Relaxed structures from a DFT study of interstitial H in amorphous In-La oxide (In:La = 5:1)

They can include metastable forms and reference structures, such as a clean host or a free molecule. Learned potentials proposed many of the starting structures, and made any amorphous part.

A periodic cell (HIn50La10O90, charge -1), relaxed in r2SCAN:
151
Lattice="12.7858 0 0 0 12.7858 0 0 0 12.7858" pbc="T T T"
O 1.857 10.944 0.043
La 8.298 7.524 0.098
La 3.893 12.524 0.066
In 0.573 5.77 0.251
O 9.343 11.902 0.336
In 3.915 3.752 0.403
O 1.789 1.072 0.634
O 12.235 4.058 0.551
In 7.019 11.056 0.822
O 6.44 0.218 0.864
O 12.266 7.583 0.866
In 1.16 8.906 0.894
In 0.371 12.264 0.865
O 5.034 10.353 1.226
O 6.074 3.019 1.404
La 4.276 7.753 1.424
O 11.405 1.152 1.546
In 6.585 5.062 1.625
O 4.49 5.398 1.633
O 8.211 9.587 1.561
In 10.221 10.418 1.635
O 12.396 10.365 1.61
O 1.865 6.564 1.677
O 9.707 3.672 1.823
O 6.657 7.19 1.993
La 8.822 1.202 2.248
O 9.529 6.783 2.202
O 3.345 2.944 2.332
In 11.706 3.135 2.397
O 3.947 0.111 2.501
O 2.408 9.373 2.506
In 2.136 1.274 2.856
In 11.496 7.366 2.919
In 5.163 1.895 2.987
O 0.745 12.456 2.962
In 4.118 10.762 3.075
O 9.897 11.991 3.148
La 2.041 4.827 3.21
In 8.244 8.361 3.209
In 9.523 5.055 3.346
O 11.874 5.161 3.363
O 10.33 9.128 3.351
O 0.603 2.61 3.515
O 7.405 4.781 3.518
In 0.656 10.397 3.55
In 11.628 0.321 3.704
O 7.087 1.431 3.811
O 4.715 8.703 3.886
O 10.327 2.029 4.005
O 0.349 8.317 4.187
O 7.79 10.28 4.308
O 3.066 6.419 4.468
In 2.659 8.444 4.642
O 5.137 3.164 4.728
O 2.42 10.611 4.746
La 5.466 6.216 4.763
O 11.897 11.054 4.779
O 5.151 11.421 4.758
O 7.557 7.485 4.878
In 9.755 10.657 4.945
O 2.701 1.291 4.967
In 7.242 3.355 5.025
O 10.646 6.827 5.039
In 6.122 9.526 5.342
O 9.608 4.429 5.362
O 1.194 4.5 5.461
In 11.813 5.008 5.633
O 12.213 0.862 5.691
In 0.925 2.376 5.808
La 7.056 12.698 5.798
In 3.418 12.157 5.856
In 11.939 8.246 5.957
In 10.181 1.974 6.15
In 8.778 6.309 6.085
O 9.498 12.486 6.184
O 6.986 5.093 6.278
O 8.005 2.179 6.477
In 4.117 2.604 6.504
O 4.103 4.962 6.628
O 5.668 7.842 6.567
O 10.212 9.326 6.573
In 12.479 11.792 6.595
In 2.191 5.902 6.733
O 2.593 8.069 6.733
O 11.854 3.213 6.788
O 4.854 0.553 6.86
O 12.699 6.498 6.91
O 6.944 10.598 6.985
O 1.668 12.132 7.125
O 0.04 9.64 7.31
O 2.261 2.396 7.483
O 3.914 10.558 7.48
In 5.779 5.128 7.949
O 8.578 7.189 7.891
In 1.96 9.982 7.946
In 4.377 8.329 8.056
In 7.697 9.006 8.106
O 5.452 3.036 8.21
O 7.369 0.241 8.316
O 11.363 11.714 8.284
O 9.814 1.838 8.363
In 9.356 12.418 8.396
In 7.641 2.422 8.624
In 10.998 9.517 8.575
In 1.986 0.708 8.706
O 10.713 4.911 8.802
O 1.82 5.759 8.786
La 5.388 11.86 8.854
In 12.523 5.986 9.043
In 11.472 2.931 9.057
O 5.907 9.381 9.122
O 9.044 10.238 9.15
O 4.947 6.525 9.238
O 7.515 4.643 9.323
O 11.056 7.574 9.427
O 2.804 8.66 9.474
O 0.176 1.259 9.576
In 9.246 6.146 9.609
H 0.165 3.925 9.72
O 1.519 11.312 9.695
O 3.711 0.739 9.818
In 4.711 2.544 10.149
In 12.309 11.987 10.142
O 9.971 12.478 10.444
O 6.687 1.882 10.452
O 7.727 7.344 10.583
O 11.643 9.998 10.598
La 2.924 6.352 10.662
In 6.365 5.726 10.895
O 0.351 6.627 11.111
In 5.77 9.104 11.113
In 2.543 10.036 11.051
O 4.498 10.848 11.112
O 4.688 4.451 11.157
O 10.946 2.753 11.259
In 9.424 10.607 11.252
In 11.478 7.904 11.517
O 10.09 6.067 11.709
O 7.395 10.167 11.757
La 0.547 2.481 11.872
O 12.263 0.152 11.962
In 10.275 0.867 12.127
O 5.336 7.351 12.074
O 4.461 1.94 12.231
O 2.093 4.373 12.253
O 2.589 8.284 12.289
In 6.698 1.955 12.489
In 9.808 4.125 12.517
O 7.618 5.037 12.582
O 10.085 9.067 12.561
O 8.749 2.133 12.764

A periodic cell (HIn50La10O90, charge -1), relaxed in HSE06:
151
Lattice="12.7858 0 0 0 12.7858 0 0 0 12.7858" pbc="T T T"
O 8.762 2.102 0.019
O 1.843 10.952 0.031
La 3.91 12.505 0.056
In 0.53 5.74 0.245
La 8.264 7.496 0.159
In 3.794 3.698 0.297
O 9.338 11.862 0.323
O 12.158 4.058 0.531
O 1.775 1.082 0.614
O 6.365 0.125 0.719
In 6.985 10.995 0.803
O 12.304 7.591 0.921
In 1.133 8.976 0.87
In 0.371 12.283 0.868
O 5 10.351 1.226
O 4.509 5.294 1.388
O 6.254 2.888 1.497
La 4.214 7.636 1.476
O 11.428 1.179 1.595
In 6.552 4.975 1.624
O 1.905 6.375 1.603
O 8.191 9.581 1.611
In 10.209 10.427 1.643
O 12.392 10.398 1.622
O 9.696 3.69 1.856
O 6.586 7.119 2.041
O 9.523 6.809 2.231
La 8.848 1.263 2.292
O 3.39 2.911 2.287
In 11.709 3.172 2.418
O 3.938 0.114 2.471
O 2.396 9.328 2.49
In 2.137 1.284 2.832
In 5.191 1.837 2.979
In 11.493 7.372 2.952
O 0.758 12.463 2.958
In 4.119 10.777 3.065
La 2.207 4.803 3.208
O 9.911 12.002 3.163
In 8.279 8.397 3.267
In 9.468 5.087 3.36
O 11.824 5.17 3.365
O 10.357 9.154 3.354
O 0.633 2.649 3.504
O 7.365 4.752 3.529
In 0.669 10.402 3.557
In 11.644 0.331 3.704
O 7.117 1.405 3.843
O 4.772 8.85 3.946
O 10.348 2.039 4.025
O 3.401 6.553 3.955
O 0.393 8.328 4.215
O 7.826 10.223 4.411
In 2.697 8.411 4.586
O 5.123 3.045 4.745
O 2.455 10.61 4.706
O 5.152 11.574 4.72
La 5.612 6.378 4.787
O 7.73 7.336 4.844
O 11.935 11.081 4.798
O 2.665 1.286 4.952
In 7.185 3.375 5.047
In 9.789 10.691 4.961
O 10.723 6.859 5.08
O 9.635 4.468 5.361
O 1.249 4.583 5.427
In 6.049 9.738 5.385
In 11.852 5.049 5.595
O 12.222 0.876 5.696
La 7.06 0.017 5.85
In 0.914 2.413 5.76
In 3.387 12.183 5.828
In 12.007 8.258 5.992
In 10.198 2.009 6.149
In 8.856 6.27 6.173
O 9.485 12.505 6.206
O 6.99 5.102 6.317
O 8.023 2.239 6.488
In 4.1 2.584 6.507
O 4.086 4.984 6.574
O 2.721 7.883 6.622
O 5.869 8.014 6.61
O 10.294 9.365 6.567
In 12.482 11.815 6.619
O 11.873 3.261 6.744
O 4.799 0.536 6.901
In 2.169 5.822 6.873
O 12.71 6.494 6.964
O 6.902 10.729 7.037
O 1.674 12.156 7.158
O 0.091 9.647 7.343
O 2.233 2.433 7.442
O 3.902 10.505 7.413
In 5.74 5.103 7.948
O 8.619 7.241 7.918
In 4.384 8.312 8.01
In 7.633 9.021 8.028
In 1.97 10.049 8.006
O 5.434 3.029 8.189
O 7.36 0.299 8.349
O 9.831 1.855 8.345
O 11.362 11.717 8.299
In 9.338 12.418 8.4
In 7.655 2.458 8.634
In 10.969 9.52 8.582
In 1.982 0.774 8.698
O 10.669 4.932 8.846
La 5.375 11.84 8.824
O 1.754 5.709 8.876
In 11.439 2.956 9.069
In 12.466 6.01 9.076
O 5.888 9.384 9.114
O 9.006 10.224 9.119
O 4.894 6.526 9.179
O 7.481 4.661 9.32
O 2.805 8.661 9.436
O 11.029 7.593 9.464
O 0.191 1.233 9.607
In 9.2 6.17 9.648
H 0.13 3.875 9.707
O 1.519 11.286 9.74
O 3.712 0.753 9.785
In 4.737 2.528 10.135
In 12.314 11.968 10.155
O 9.909 12.452 10.438
O 6.723 1.979 10.473
O 7.669 7.298 10.645
O 11.584 10.009 10.604
La 2.918 6.363 10.685
In 6.326 5.689 10.928
O 4.627 4.442 11.069
O 0.294 6.623 11.134
In 5.777 9.047 11.088
In 2.572 10.011 11.063
O 4.509 10.822 11.101
In 9.405 10.568 11.241
O 10.894 2.726 11.252
In 11.438 7.888 11.552
O 10.05 6.06 11.743
O 7.407 10.05 11.79
La 0.468 2.454 11.869
O 12.203 0.122 11.978
O 5.235 7.329 12.039
In 10.223 0.827 12.106
O 4.497 1.94 12.224
O 2.005 4.305 12.158
O 2.524 8.274 12.286
In 6.715 1.922 12.502
In 9.819 4.109 12.546
O 7.591 5.018 12.598
O 10.058 9.038 12.581

A periodic cell (HIn50La10O90, charge -1), relaxed in r2SCAN:
151
Lattice="12.7858 0 0 0 12.7858 0 0 0 12.7858" pbc="T T T"
La 8.169 7.558 0.084
O 1.919 10.806 0.14
La 3.901 12.432 0.192
O 9.278 11.897 0.348
In 3.957 3.556 0.351
O 1.822 0.929 0.675
In 1.287 8.68 0.769
In 0.399 12.1 0.829
O 1.993 6.586 0.868
O 12.212 7.498 0.93
In 7.022 11.038 0.865
O 6.465 0.198 0.951
O 0.233 3.979 0.996
O 5.049 10.31 1.285
O 6.061 2.932 1.373
O 4.464 5.282 1.392
O 11.363 1.162 1.482
La 4.32 7.627 1.494
In 6.54 4.997 1.578
O 8.152 9.553 1.63
O 12.361 10.266 1.57
In 10.191 10.393 1.639
O 9.797 3.722 1.703
O 6.594 7.081 2.146
La 8.767 1.183 2.247
O 9.432 6.781 2.245
O 3.289 2.893 2.315
In 11.7 3.109 2.393
O 2.412 9.211 2.48
O 3.957 0.049 2.616
In 2.123 1.197 2.896
La 1.875 4.811 2.893
In 11.413 7.351 2.923
O 0.721 12.386 2.922
In 5.153 1.844 2.998
O 9.876 11.991 3.128
In 4.154 10.646 3.163
In 9.482 5.004 3.308
In 8.19 8.338 3.266
O 11.798 5.13 3.377
O 10.276 9.118 3.368
O 7.383 4.674 3.467
In 0.651 10.3 3.475
O 0.543 2.483 3.559
In 11.631 0.305 3.661
O 7.064 1.362 3.832
O 3.177 6.437 3.782
O 10.296 2.03 3.96
O 4.755 8.653 4.059
O 0.346 8.234 4.188
O 7.755 10.274 4.438
In 2.627 8.302 4.592
O 5.114 3.126 4.715
O 2.409 10.524 4.698
O 11.909 11.031 4.716
La 5.398 6.191 4.751
O 7.468 7.492 4.941
In 9.755 10.646 4.926
O 5.141 11.332 4.851
O 2.662 1.243 4.996
In 7.21 3.315 5.023
O 10.647 6.833 5.074
O 9.575 4.438 5.349
O 1.177 4.548 5.333
In 6.152 9.404 5.535
In 11.778 4.996 5.603
O 12.139 0.85 5.68
In 0.87 2.386 5.745
In 3.371 12.094 5.845
La 7.012 12.585 5.806
In 11.974 8.215 5.979
In 10.151 1.924 6.117
In 8.743 6.316 6.086
O 9.463 12.454 6.177
O 6.968 5.065 6.258
O 7.987 2.127 6.443
In 4.081 2.541 6.47
O 10.289 9.355 6.528
O 4.042 4.953 6.559
O 2.647 7.755 6.614
In 12.394 11.759 6.556
O 4.796 0.512 6.843
O 11.814 3.211 6.804
O 5.726 7.688 6.848
In 2.1 5.701 6.872
O 12.683 6.433 6.977
O 1.586 12.173 7.107
O 6.818 10.455 7.209
O 0.005 9.636 7.339
O 2.182 2.503 7.426
O 3.804 10.472 7.47
In 5.727 5.166 7.896
O 8.816 7.257 7.874
In 1.851 10.119 8.016
In 4.197 8.252 8.117
O 5.427 3.068 8.159
O 7.286 0.214 8.278
O 9.723 1.806 8.341
O 11.284 11.747 8.256
In 9.253 12.38 8.396
In 7.455 8.763 8.488
In 10.826 9.505 8.55
In 7.571 2.403 8.56
In 1.885 0.808 8.652
La 5.328 11.781 8.864
O 1.792 5.627 8.983
In 11.353 2.805 9.093
O 10.932 4.818 9.052
In 12.576 6.083 9.096
O 8.879 10.232 9.157
O 7.593 4.655 9.251
O 4.858 6.417 9.313
O 2.527 8.661 9.423
O 5.619 9.267 9.365
O 11.173 7.59 9.525
O 0.117 1.448 9.594
In 9.345 6.127 9.589
O 3.642 0.802 9.664
O 1.403 11.454 9.722
In 4.686 2.52 10.108
In 12.161 12.003 10.123
O 6.675 1.873 10.399
O 7.812 7.384 10.379
O 11.311 10.104 10.548
O 9.89 12.575 10.459
H 1.093 8.199 10.684
In 6.471 5.72 10.824
La 3.116 6.121 10.917
In 2.46 10.113 11.025
O 4.381 11.058 11.09
O 4.867 4.372 11.165
In 9.261 10.667 11.244
O 11.034 2.84 11.367
O 0.681 8.662 11.436
In 5.377 9.152 11.409
In 11.395 8.072 11.614
O 10.041 6.102 11.717
O 7.239 10.101 11.796
O 2.309 4.02 11.866
O 12.287 0.093 11.96
La 0.672 2.397 12.025
O 3.398 8.461 12.1
In 10.321 0.876 12.203
O 4.501 1.775 12.17
O 5.761 7.239 12.22
In 6.679 1.839 12.438
In 9.602 4.119 12.414
O 7.631 5.009 12.561
In 0.282 5.731 12.6
O 9.95 9.124 12.604
O 8.713 2.107 12.722

A periodic cell (HIn50La10O90, charge -1), relaxed in HSE06:
151
Lattice="12.7858 0 0 0 12.7858 0 0 0 12.7858" pbc="T T T"
La 8.167 7.534 0.092
O 1.944 10.781 0.145
La 3.9 12.397 0.169
In 3.937 3.51 0.325
O 9.303 11.877 0.347
O 1.831 0.918 0.659
In 6.999 11.014 0.842
In 0.441 12.078 0.814
O 6.477 0.172 0.934
In 1.158 8.699 0.889
O 0.237 4 1
O 1.928 6.641 0.995
O 12.134 7.478 0.983
O 4.422 5.291 1.254
O 5.028 10.327 1.291
O 6.013 2.931 1.354
La 4.284 7.625 1.441
O 11.343 1.206 1.484
In 6.476 5.002 1.57
O 8.137 9.548 1.617
O 12.376 10.268 1.593
In 10.186 10.388 1.636
O 9.804 3.737 1.702
O 6.534 7.065 2.165
La 8.796 1.168 2.264
O 3.279 2.906 2.307
O 9.39 6.791 2.278
In 11.7 3.137 2.398
O 2.406 9.229 2.492
O 3.956 0.067 2.587
In 2.127 1.205 2.885
La 1.905 4.826 2.889
O 0.711 12.399 2.899
In 5.164 1.826 2.985
In 11.367 7.345 2.969
O 9.913 11.993 3.126
In 4.157 10.665 3.165
In 9.428 4.998 3.287
In 8.171 8.363 3.261
O 7.344 4.642 3.44
O 11.767 5.134 3.385
O 10.26 9.136 3.362
O 0.532 2.471 3.548
In 0.656 10.339 3.516
In 11.646 0.331 3.658
O 3.226 6.445 3.741
O 7.079 1.365 3.818
O 10.298 2.028 3.97
O 4.754 8.698 4.064
O 0.353 8.275 4.198
O 7.772 10.288 4.445
In 2.634 8.304 4.557
O 5.108 3.046 4.725
O 2.425 10.55 4.69
O 11.918 11.057 4.741
La 5.41 6.286 4.782
O 5.147 11.374 4.838
O 7.491 7.505 4.928
In 9.766 10.659 4.931
O 2.632 1.219 4.986
In 7.177 3.329 5.025
O 10.678 6.871 5.09
O 9.559 4.498 5.321
O 1.18 4.553 5.311
In 6.142 9.476 5.524
In 11.772 5.011 5.579
O 12.143 0.855 5.684
In 0.861 2.394 5.723
La 7.014 12.624 5.819
In 3.364 12.104 5.85
In 12.007 8.239 5.991
In 10.156 1.917 6.117
In 8.748 6.337 6.071
O 6.954 5.09 6.246
O 9.458 12.46 6.194
O 8.004 2.161 6.436
In 4.08 2.523 6.476
O 2.712 7.688 6.545
O 10.329 9.382 6.537
O 4.057 4.922 6.563
In 12.398 11.778 6.577
O 4.796 0.506 6.837
O 11.793 3.23 6.764
In 2.121 5.676 6.845
O 5.739 7.77 6.809
O 12.696 6.441 6.95
O 1.58 12.201 7.148
O 6.824 10.499 7.2
O 2.175 2.504 7.395
O 0.034 9.656 7.351
O 3.791 10.493 7.453
In 5.736 5.115 7.896
O 8.807 7.251 7.866
In 4.198 8.264 8.076
In 1.852 10.18 8.073
O 5.449 3.037 8.153
O 7.294 0.224 8.287
O 9.736 1.811 8.344
O 11.299 11.767 8.278
In 7.472 8.781 8.448
In 9.257 12.381 8.407
In 7.588 2.393 8.563
In 10.847 9.519 8.555
In 1.879 0.855 8.663
La 5.318 11.76 8.84
O 1.774 5.607 8.948
In 12.582 6.112 9.045
In 11.344 2.812 9.117
O 10.966 4.825 9.076
O 8.896 10.227 9.148
O 7.606 4.645 9.246
O 4.883 6.409 9.27
O 5.645 9.262 9.32
O 2.557 8.673 9.368
O 11.185 7.591 9.523
O 3.658 0.803 9.615
O 0.134 1.495 9.622
In 9.349 6.122 9.58
O 1.398 11.435 9.785
In 4.73 2.483 10.102
In 12.166 11.981 10.152
O 6.718 1.902 10.42
O 7.831 7.359 10.38
O 11.309 10.092 10.55
O 9.893 12.561 10.472
In 6.49 5.709 10.822
La 3.143 6.043 10.833
In 2.456 10.017 11.045
O 4.873 4.355 11.103
H 1.043 7.934 11.097
O 4.367 11.008 11.074
In 9.26 10.656 11.242
In 5.399 9.115 11.348
O 11.011 2.831 11.377
O 0.658 8.691 11.548
In 11.363 8.04 11.619
O 10.028 6.079 11.712
O 2.303 3.984 11.842
O 7.234 10.11 11.774
O 12.279 0.082 11.981
O 3.445 8.354 12.008
O 4.514 1.744 12.149
La 0.641 2.397 12.058
In 10.314 0.864 12.215
O 5.829 7.251 12.217
In 9.583 4.105 12.426
In 6.684 1.82 12.454
O 7.62 5.002 12.581
O 9.938 9.113 12.594
In 0.303 5.768 12.654
O 8.712 2.089 12.754

A periodic cell (HIn50La10O90, charge -1), relaxed in r2SCAN:
151
Lattice="12.7858 0 0 0 12.7858 0 0 0 12.7858" pbc="T T T"
La 8.34 7.573 0.036
O 1.989 11.042 0.119
La 3.899 12.533 0.104
In 0.454 5.73 0.311
O 9.31 11.853 0.309
In 3.912 3.741 0.388
O 12.2 3.982 0.594
O 1.77 1.1 0.663
In 1.225 8.782 0.776
In 7.067 11.053 0.807
In 0.393 12.223 0.838
O 6.478 0.212 0.908
O 12.23 7.427 1.106
O 5.093 10.33 1.24
O 2.042 6.604 1.321
O 6.17 2.986 1.439
O 11.388 1.128 1.501
La 4.356 7.699 1.507
O 8.224 9.535 1.527
In 6.632 5.058 1.61
O 4.543 5.335 1.576
In 10.238 10.372 1.598
O 12.38 10.37 1.585
O 9.646 3.604 1.847
O 9.432 6.756 2.243
O 6.613 7.138 2.199
La 8.743 1.171 2.269
O 3.346 2.943 2.331
In 11.664 3.089 2.443
O 3.959 0.102 2.547
O 2.422 9.313 2.453
In 2.136 1.26 2.868
O 0.747 12.45 2.94
In 5.165 1.894 2.99
In 11.406 7.345 2.996
La 2.076 4.85 3.128
In 4.16 10.729 3.1
O 9.861 11.974 3.099
In 8.182 8.364 3.218
In 9.49 5.009 3.353
O 11.791 5.082 3.403
O 10.27 9.128 3.357
O 0.621 2.628 3.504
In 0.677 10.357 3.47
In 11.61 0.27 3.65
O 7.379 4.77 3.551
O 7.051 1.399 3.858
O 10.31 2.003 3.983
O 4.752 8.728 4.019
O 3.196 6.463 4.114
O 0.395 8.302 4.211
O 7.732 10.318 4.353
In 2.654 8.413 4.645
O 5.101 3.167 4.728
O 2.413 10.592 4.711
O 11.901 11.05 4.704
La 5.489 6.254 4.752
O 5.13 11.409 4.817
In 9.728 10.668 4.897
O 2.675 1.293 4.972
In 7.191 3.355 5.047
O 7.519 7.578 4.956
O 10.672 6.851 5.065
O 9.602 4.456 5.399
O 1.197 4.556 5.405
In 6.151 9.483 5.49
O 12.177 0.875 5.638
In 11.797 5.012 5.635
In 0.894 2.393 5.751
In 3.379 12.152 5.838
La 6.989 12.65 5.826
In 11.987 8.284 5.949
In 10.145 1.93 6.115
In 8.761 6.352 6.068
O 9.429 12.49 6.147
O 6.986 5.113 6.294
O 7.962 2.162 6.461
In 4.095 2.604 6.499
O 10.282 9.386 6.495
In 12.445 11.793 6.524
O 4.078 4.996 6.59
O 2.635 7.893 6.69
O 11.826 3.21 6.81
In 2.152 5.803 6.834
O 5.756 7.79 6.831
O 4.774 0.556 6.891
O 12.702 6.516 6.926
O 1.621 12.203 7.11
O 6.845 10.529 7.171
O 0.021 9.691 7.325
O 2.208 2.497 7.437
O 3.836 10.515 7.492
In 5.737 5.213 7.934
O 8.796 7.297 7.85
In 1.878 10.124 8.023
In 4.242 8.322 8.133
O 5.427 3.108 8.195
O 11.29 11.832 8.19
O 7.281 0.258 8.324
O 9.72 1.832 8.319
In 7.477 8.831 8.408
In 9.248 12.399 8.373
In 10.862 9.549 8.505
In 7.573 2.44 8.586
In 1.965 0.813 8.668
O 1.768 5.608 8.889
La 5.327 11.81 8.892
In 11.351 2.861 9.033
O 10.962 4.897 9.011
In 12.572 6.242 9.045
O 8.928 10.238 9.126
O 7.554 4.698 9.272
O 4.856 6.495 9.328
O 5.689 9.304 9.371
In 9.334 6.142 9.517
O 2.533 8.681 9.459
O 0.164 1.507 9.556
O 11.13 7.701 9.555
O 1.455 11.489 9.712
O 3.664 0.854 9.789
In 12.218 12.156 10.026
In 4.703 2.607 10.148
O 7.884 7.335 10.438
O 11.508 10.232 10.432
O 9.897 12.534 10.418
O 6.684 1.979 10.452
La 2.904 6.293 10.779
In 6.43 5.769 10.886
In 2.397 10.083 11.082
O 4.355 11.023 11.079
O 10.953 2.739 11.222
O 4.718 4.495 11.193
O 0.219 6.461 11.163
In 9.34 10.614 11.208
In 5.406 9.182 11.419
H 11.084 5.898 11.477
In 12.014 8.49 11.532
O 10.131 5.842 11.672
O 7.297 10.119 11.74
O 12.289 0.143 11.923
La 0.565 2.442 11.968
O 3.365 8.417 12.105
In 10.295 0.807 12.164
O 4.479 1.954 12.233
O 2.068 4.305 12.235
O 5.853 7.325 12.287
In 6.674 1.923 12.486
In 9.701 3.954 12.546
O 10.177 9.087 12.475
O 7.713 5.031 12.577
O 8.734 2.041 12.746

A periodic cell (HIn50La10O90, charge -1), relaxed in HSE06:
151
Lattice="12.7858 0 0 0 12.7858 0 0 0 12.7858" pbc="T T T"
La 8.338 7.549 0.03
O 2.053 10.956 0.076
In 0.623 5.678 0.222
La 3.966 12.523 0.167
O 9.351 11.833 0.327
In 3.841 3.76 0.378
O 2.339 6.803 0.414
O 1.826 1 0.688
In 1.195 8.718 0.724
In 7.071 11.023 0.818
In 0.486 12.108 0.815
O 6.476 0.168 0.857
O 0.206 3.898 1.132
La 4.413 7.732 1.347
O 5.094 10.374 1.296
O 4.567 5.368 1.417
O 11.324 1.18 1.524
O 6.166 2.948 1.471
O 8.25 9.531 1.522
In 6.595 5.038 1.6
O 12.764 7.097 1.637
O 12.381 10.323 1.591
In 10.244 10.372 1.622
O 9.741 3.678 1.765
O 6.696 7.137 2.061
La 8.723 1.184 2.304
O 9.514 6.758 2.27
O 3.251 3.004 2.358
O 2.368 9.239 2.413
In 11.641 3.07 2.506
O 3.972 0.143 2.584
In 2.126 1.241 2.891
O 0.724 12.426 2.906
In 5.124 1.945 3.025
In 11.415 7.333 3.121
In 4.134 10.697 3.124
O 9.861 11.989 3.114
La 1.735 4.738 3.218
In 8.202 8.338 3.19
In 9.468 4.994 3.344
O 10.285 9.128 3.365
O 7.372 4.731 3.513
In 0.658 10.333 3.477
In 11.614 0.28 3.65
O 0.549 2.489 3.632
O 11.721 4.979 3.572
O 7.033 1.408 3.869
O 3.077 6.403 3.889
O 10.256 2.002 4.005
O 4.716 8.684 3.974
O 0.377 8.35 4.328
O 7.763 10.275 4.325
In 2.611 8.335 4.55
O 2.445 10.589 4.633
O 11.899 11.077 4.703
O 5.093 3.161 4.766
La 5.338 6.265 4.77
O 5.137 11.382 4.812
O 7.45 7.531 4.869
In 9.729 10.671 4.9
O 2.661 1.266 4.996
In 7.178 3.383 5.068
O 10.653 6.872 5.138
O 9.5 4.507 5.409
In 6.145 9.487 5.416
O 1.134 4.52 5.478
O 12.115 0.859 5.665
In 11.688 4.985 5.742
In 0.844 2.346 5.801
In 3.37 12.136 5.825
La 6.983 12.666 5.825
In 8.664 6.373 6.044
In 11.982 8.262 6.044
In 10.114 1.881 6.148
O 9.409 12.492 6.19
O 6.889 5.145 6.269
O 7.958 2.185 6.477
In 4.065 2.577 6.503
O 10.301 9.431 6.519
In 12.402 11.788 6.539
O 4.014 5.007 6.591
O 2.663 7.816 6.595
O 5.693 7.843 6.724
O 4.78 0.552 6.849
O 11.752 3.174 6.854
In 2.093 5.788 6.901
O 12.66 6.476 6.98
O 6.877 10.556 7.083
O 1.582 12.236 7.107
O 2.176 2.492 7.436
O 0.019 9.717 7.356
O 3.795 10.558 7.465
O 8.729 7.315 7.825
In 5.685 5.194 7.93
In 1.852 10.213 8.046
In 4.222 8.36 8.056
O 5.394 3.108 8.187
O 11.289 11.87 8.227
O 7.275 0.273 8.34
In 7.511 8.927 8.304
O 9.685 1.849 8.392
In 9.241 12.434 8.433
In 10.864 9.608 8.522
In 7.542 2.458 8.594
In 1.922 0.84 8.687
La 5.304 11.876 8.85
O 10.907 4.885 9.002
O 1.73 5.696 8.959
In 11.313 2.86 9.113
In 12.526 6.211 9.103
O 8.937 10.286 9.149
O 7.545 4.7 9.238
O 5.722 9.364 9.247
O 4.891 6.556 9.27
O 2.546 8.761 9.399
In 9.316 6.169 9.493
O 11.133 7.741 9.506
O 0.133 1.525 9.603
O 3.665 0.909 9.709
O 1.462 11.548 9.738
In 12.208 12.189 10.07
In 4.68 2.637 10.164
O 11.505 10.259 10.445
O 6.663 2.036 10.469
O 7.909 7.321 10.453
O 9.939 12.569 10.478
La 3.013 6.366 10.81
In 6.448 5.768 10.851
In 2.584 10.174 11.016
O 4.499 11.16 11.045
O 4.734 4.526 11.134
O 12.626 6.31 11.243
In 9.389 10.623 11.244
In 5.553 9.202 11.274
O 11.018 2.802 11.39
H 11.024 5.894 11.529
In 12.02 8.505 11.49
O 10.051 5.802 11.68
O 7.37 10.109 11.759
O 3.639 8.584 11.892
O 12.315 0.119 11.99
O 2.115 4.222 12.001
La 0.617 2.408 12.093
O 5.921 7.341 12.218
In 10.332 0.809 12.261
O 4.453 1.972 12.25
In 6.634 1.907 12.498
In 9.509 3.933 12.476
O 10.217 9.049 12.497
O 7.636 4.977 12.557
O 8.694 1.997 12.76
